Calculated properties

VW [P4/nmm]
functional: r²SCAN
mean Bader atomic volume of vanadium: 11.4 Å³
mean Bader atomic volume of tungsten: 17.6 Å³